DFT results

[PET-MAD-S 1.6+D3(BJ) (machine-learned potential)] TeO3 (C2/m), sheet, 2 layers: energy of cleavage = 0.22 J/m2
[r²SCAN] ScV2B6 (P6/mmm), neutral B interstitial, 27-atom cell, from the pure elements: formation energy E_f = 3.70 eV
[HSE] In₄Bi (C2/m), (001) surface plane, thickness t = 11.0 Å (remark: doubtful: it includes the strain energy of another functional's geometry): specific surface energy = 0.38 J/m2
[mBEEF] Y₃PdZn₃Si₂ (P31m): density of states within about 0.4 eV of the Fermi energy = 0.386 states/eV per atom
[HSE] GdSbO₄ (P2/c): calculated energy gap = 4.27 eV
[MACE-MPA-0 (machine-learned potential)] Co₂Ni₇ (P3̄1m): compression modulus = 214 GPa
[optB88-vdW] BaScAs (P4/nmm): density of states within about 0.4 eV of the Fermi energy = 1.025 states/eV per atom
[HISS] AgSeO₃, neutral antisite selenium on the silver sublattice (SeAg) in a sheet, calculated in a cell of 20 atoms (remark: doubtful): E_vac − E_F = 6.34 eV
[r²SCAN] La₅In₃O (Fmmm), iron substituting for indium (FeIn) (9-fold site), sublattice concentration 1/12: density of states within about 0.4 eV of the Fermi energy = 0.836 states/eV per atom
[HSE] MgPd3In3 (R-3m), neutral In vacancy, 28-atom cell, from the pure elements (remark: doubtful: it includes the strain energy of another functional's geometry): formation energy E_f = 1.57 eV
[PET-OMat-S (machine-learned potential)] Sc3Cu2In (P4/mmm): volume = 19.0 Å^3/atom
[r²SCAN] Ca₂Cu₃ZnGe₄ (P4̄m2), neutral germanium vacancy (VGe) (site 3 of 3), calculated in a cell of 30 atoms: average outward displacement of the defect's nearest neighbors = -0.091 Å, maximum host-atom displacement Δr_max = 0.321 Å
[BEEF-vdW] In₆AlSb₇ (Cm), lead substituting for indium (PbIn) (site 4 of 6), sublattice concentration 1/18 (remark: doubtful: it includes the strain energy of another functional's geometry): substitution energy E_sub = 0.78 eV
[rVV10] MoWSe6 (Amm2): E_f = 0.02 eV/atom
[r²SCAN] In7SnAs5Sb (P1), close pair: a = 8.883 Å, lattice constant b = 10.03 Å, unit-cell parameter c = 11.55 Å, shortest Sn···Sn pair distance d_min = 3.503 Å
[rev-vdW-DF2] Pt₅S₄Se₃Te₃ (P1), chlorine substituting for sulfur (ClS) (site 4 of 4), sublattice concentration 1/8: density of states within about 0.4 eV of the Fermi energy = 0.295 states/eV per atom
[TPSS] KTlCl4 (I41/a), (001) surface, 11.3 Å film (remark: doubtful: it includes the strain energy of another functional's geometry): specific surface energy = 0.03 J/m2
[GGA-PBEsol] ZnAl₄As₄Se (R3m), (112̄0) surface plane, thickness t = 6.0 Å: conduction band minimum below the vacuum level = 4.99 eV
[BLYP] BaIrPtO₆ (P312), neutral platinum self-interstitial (Ptᵢ), relative to the pure elements, supercell of 27 atoms (remark: doubtful: it includes the strain energy of another functional's geometry): formation energy E_f = 0.99 eV
[WC] InGaAl3P5 (Cm), neutral P vacancy (site 2 of 5), 30-atom cell (remark: doubtful: the moment doesn't fit the electron count, so bands are partly filled on this k-mesh): total magnetic moment per cell = 0.846 μ_B, maximum spin magnetic moment on a single atom = 0.183 μ_B
[HSE] Hf6PtAl2 (P-62m), Ge substituting for Al, 1 in 6: substitution energy E_sub = -0.74 eV
[r2SCAN+D4] Ga2SeS, I substituting for Se in a sheet, 1 in 8 (remark: doubtful: it includes the strain energy of another functional's geometry): substitution energy E_sub = 1.80 eV
[DFT-LDA] MoCo₃Al₂ (P4/mmm), (101) surface plane, thickness t = 5.2 Å: density of states within about 0.2 eV of the Fermi energy = 0.857 states/eV per atom
[GGA-PBEsol] Ag₅Se (P6̄2m), neutral silver vacancy (VAg) (next to 9 Ag and 3 Se), silver-rich, 36 atoms/cell (remark: doubtful): formation energy E_f = 0.27 eV